Computed values

Task: estimate the HSE03 result for CoNiO6Ti2 (space group R3) (remark: not the ground state).
Answer: calculated band gap 3.3 eV